Computed values

Q: What does r2SCAN give for a Ga atom (bonded to 5 O at 1.84 to 2.21 Å) in amorphous In-Ga-Zn-O (In:Ga:Zn = 2:1:1) (defect-free, quenched sample 3) (remark: such values missed their lab check; a learned potential made the glass)?
A: The ⁷¹Ga quadrupole coupling constant (C_Q) is -18.6 MHz and the EFG asymmetry parameter η is 0.78.

Q: What does B3LYP-D4/C-PCM give for the transition state in the aqueous cleavage of the Hf-O bond of Hf(OH)2F-OHf(OH)3 (a cluster model of HfO2) by acid hydrolysis with H3O⁺ (3 further explicit waters, etchant at 1 mol/L, hydrolysis; at this point: Hf-O breaks)?
A: The d(Hf–O) for the bond to the leaving group is 3.105 Å and the magnitude of the imaginary frequency ν‡ is 67 1/cm.

Task: estimate the r2SCAN result for the Σ3 (111)[1-10] symmetric tilt grain boundary in bcc W (pulled along its normal at 0 K with the lateral lattice held, 30-site bicrystal 4.5 Å across at its narrowest with boundaries 14 Å apart, 450 eV cutoff).
Answer: mean lateral stress (at the highest normal stress, tension positive) 30.1 GPa and shear stress on the boundary plane (at the highest normal stress) 0.0 GPa

Task: estimate the transition-state theory on optB88-vdW//r²SCAN+rVV10 result for H2 adsorbed on Cu2O(100) with 5.6 bridging OH per nm² (a model of copper's native oxide), carrying the product of RuCp2 → C10H9Ru* + H* (by C-H scission, and then H2O leaves to the gas, taking the surface's OH with it) (1.43 nm² cell) (remark: not checked against measurements; the precursor's own reaction is doubtful).
Answer: Arrhenius activation energy for molecular desorption (250 °C) 0.02 eV, decadic logarithm of the molecular desorption rate constant in s⁻¹ at 150 °C 12.3, decadic logarithm of the molecular desorption rate constant in s⁻¹ at 250 °C 12.4, decadic logarithm of the molecular desorption rate constant in s⁻¹ at 350 °C 12.4 and decadic logarithm of the molecular desorption rate constant in s⁻¹ at 450 °C 12.4

Task: estimate the ωB97M-V//ωB97X-D3(BJ) result for gaseous Ni(MeCp)(allyl) (name: (allyl)(methylcyclopentadienyl)nickel) (remark: not checked against measurements; the double hybrid and the other functionals disagree).
Answer: vertical IE 6.84 eV and anion vertical detachment energy 1.14 eV

Q: What does PBE0-D3(BJ)/SMD//B3LYP-D4 give for Si–N bond cleavage in Si(NH2)3-NHCH3 (a cluster model of SiCN) by OH⁻ in aqueous solution (3 further explicit waters, etchant at 1 mol/L, associative path) (remark: this method missed its lab check; ωB97M-V's Si-N barriers are far below those from measured etch rates)?
A: The overall free-energy barrier ΔG‡ (25 °C, largest climb from the reactants or any earlier minimum) is 78.3 kJ mol⁻¹ and the lg(k/s⁻¹) per bond from Eyring theory at 25 °C and c(etchant) = 1 mol/L is -0.9.

Task: estimate the rev-vdW-DF2 result for the CHC adlayer on the Ni/Si-terminated NiSi(010) surface (b < a < c) (1.16 nm² cell) (remark: not checked against measurements; the surface itself rearranges).
Answer: mean formation energy per adsorbate at 1.7 per nm², against CH4(g) and H2(g) 2.59 eV, mean formation energy per adsorbate at 3.5 per nm², against CH4(g) and H2(g) 2.61 eV, mean formation energy per adsorbate at 4.3 per nm², against CH4(g) and H2(g) 2.78 eV, mean formation energy per adsorbate at 6.1 per nm², against CH4(g) and H2(g) 3.04 eV, mean formation energy per adsorbate at 6.9 per nm², against CH4(g) and H2(g) 3.12 eV and mean formation energy per adsorbate at 8.7 per nm², against CH4(g) and H2(g) 3.40 eV

Task: estimate the HSE06 result for Al0.67Sc0.33N (wurtzite), Si content 12.5% of cation sites, compensating cation vacancies 4.17% of cation sites (stress-free, one quasi-random Al24Sc16Si6N48 cell) (remark: the same calculation in r2SCAN+rVV10 missed its lab check).
Answer: basal-plane high-frequency permittivity ε∞,11, 3 ∥ c 4.75 and high-frequency dielectric constant parallel to the c axis 4.92